HSE06 on r²SCAN geometries gives a Zn atom (bonded to 4 O at 1.88 to 2.01 Å) in amorphous form of InGaZnO₄ (pristine, quenched model 2) (remark: such values missed their lab check; a learned potential made the glass) a C_Q (e²qQ/h) of ⁶⁷Zn of 20.1 MHz.